compound  system  theory  iridium 4f7/2 electron binding energy below the Fermi level after calibration against a single experimental peak [eV]  XPS chemical shift of Ir 4f7/2 from the substrate component [eV]
clean Ir(111) surface  surface Ir atom (bonded to 9 Ir, and to 2 C of the adsorbate; 0.1 Å above the adsorbate-free surface's top heavy atom) beside intact adsorbed C2H2, adsorbate coverage of 0.98 per nm²  PBEsol ΔSCF on r²SCAN+rVV10 geometries  60.63  -0.17